compound  symmetry  case  functional  remark  electron affinity [eV]
GeTe (germanium telluride)  -  (11-20) thin film, about 13 Å thick, with Pb for the outermost Ge  DFT-LDA  -  3.92
(11-20)-oriented trigonal Al3PAs2 surface  #156  6.0 Å film  HSE06 hybrid DFT  -  4.90
(11-20)-oriented trigonal RbLi2H3 surface  #164  6.7 Å film  GGA-PBE  doubtful: the cells may differ in a second way, such as a distortion that only some of them made, so their differences needn't come from the stated change  0.85
(100)-oriented monoclinic HfSnS4 surface  #4  18.6 Å film  GGA-PBE  -  5.81